At the DFT-r2SCAN level, nickel on the hafnium site in t-hafnium oxide shows a nearest-neighbour Ni–O distance, charge state +6 of 1.82 Å, a Ni off-site displacement, q = +6 of 0.53 Å, a nearest-neighbour Ni–O distance, charge state +5 of 1.82 Å, a Ni off-site displacement, q = +5 of 0.51 Å, a nearest-neighbour Ni–O distance, charge state +4 of 1.80 Å and a Ni off-site displacement, q = +4 of 0.43 Å. According to DD-RSH-CAM, nickel on the titanium site in PZT 50/50 (Pb₂ZrTiO₆) in R3m has a nearest-neighbour Ni–O distance, charge state +2 of 1.82 Å, a Ni off-site displacement, q = +2 of 0.49 Å, a nearest-neighbour Ni–O distance, charge state -2 of 2.06 Å and a Ni off-site displacement, q = -2 of 0.08 Å.